formula & space group & case & functional & remark & isotropic ⁷⁵As hyperfine coupling a [MHz] & axial ⁷⁵As hyperfine coupling b (A∥ = a + 2b) [MHz] \\
\hline
GaAs & - & chlorine incorporated on the arsenic sublattice, charge +1, spin 1/2, about C3v symmetry, nucleus: As with 4 Ga at 2.45 Å, 6.16 Å from the atom with the most spin, mean of 3 alike & hybrid DFT (HSE06) & this charge is never the stable one; the isotropic part lacks core polarization; in a test radical the isotropic part was over 25% off the all-electron value & 82.2 & 6.16 \\
β-Si3N4 & - & arsenic incorporated on the nitrogen sublattice, charge -3, spin 1/2, on the N site with 3 Si at a mean 1.74 Å, about C1 symmetry, nucleus: As with 2 Si at 2.28 to 2.33 Å, part of the defect and with the most spin & DD-PBE0 on HSE06 geometries & this charge is never the stable one; the isotropic part lacks core polarization & -51.3 & 101 \\
GaN & - & arsenic incorporated on the nitrogen sublattice complexed with a gallium vacancy, charge -2, spin 1/2, about Cs symmetry, nucleus: As with 3 Ga at 2.36 to 2.37 Å, part of the defect and with the most spin & PBEsol on HSE06 geometries & the isotropic part lacks core polarization; in a test radical the isotropic part was over 25% off the all-electron value & 1707 & 85.4 \\
monoclinic ZrO2 & P2_1/c, No. 14 & arsenic incorporated on the oxygen sublattice, charge +2, spin 1/2, on the O site with 3 Zr at a mean 2.09 Å, about C1 symmetry, nucleus: As with 1 O at 1.90 Å and 3 Zr at 2.58 to 2.86 Å, part of the defect and with the most spin & hybrid DFT (HSE06) & this charge is never the stable one; the isotropic part lacks core polarization; in a test radical the isotropic part was over 25% off the all-electron value & 170 & 210 \\
C & Fd-3m & As on C's site, charge 0, spin 1/2, about C3v symmetry, nucleus: As with 4 C at 1.77 to 1.79 Å, part of the defect and with the most spin & r2SCAN on HSE06 geometries & the cell is far too small for this state; the isotropic part lacks core polarization; in a test radical the isotropic part was over 25% off the all-electron value & 13.2 & 26.4 \\
4H-SiC & - & arsenic incorporated on the silicon sublattice complexed with oxygen incorporated on the carbon sublattice, 4H polytype, charge +2, spin 1/2, on the hexagonal site of C and the quasi-cubic site of Si, about Cs symmetry, nucleus: As with 3 C at 1.90 Å, part of the defect and with the most spin & r2SCAN on HSE06 geometries & the isotropic part lacks core polarization; in a test radical the isotropic part was over 25% off the all-electron value & 1013 & 197 \\
AlN & - & arsenic incorporated on the aluminum sublattice, charge -1, spin 1/2, about Cs symmetry, nucleus: As with 2 N at 1.95 Å, part of the defect and with the most spin & hybrid DFT (HSE06) & this charge is never the stable one; the isotropic part lacks core polarization; in a test radical the isotropic part was over 25% off the all-electron value & 148 & 201 \\